{"formula": "diamond (C)", "case": "point defect Ru_C, charge -1, spin 1/2, about C3v symmetry, nucleus: C with 3 C at 1.49 to 1.51 Å and 1 Ru at 1.83 Å, 1.83 Å from the atom with the most spin, mean of 3 alike", "xc": "DD-PBE0 on HSE06 geometries", "isotropic ¹³C hyperfine coupling a [MHz]": -2.08, "axial ¹³C hyperfine coupling b (A∥ = a + 2b) [MHz]": 2.15, "net spin on the atom (in its Voronoi cell) [electrons]": 0.028}
{"formula": "4H-SiC", "sg": "P63mc", "case": "B replacing Si adjacent to vanadium replacing Si, 4H polytype, charge -1, spin 1/2, on the hexagonal site of Si and the quasi-cubic site of Si, about C1 symmetry, nucleus: C with 3 Si at 1.87 to 1.88 Å and 1 V at 2.02 Å, 2.02 Å from the atom with the most spin", "xc": "PBEsol on HSE06 geometries", "isotropic ¹³C hyperfine coupling a [MHz]": -15.7, "axial ¹³C hyperfine coupling b (A∥ = a + 2b) [MHz]": 0.83, "net spin on the atom (in its Voronoi cell) [electrons]": 0.000}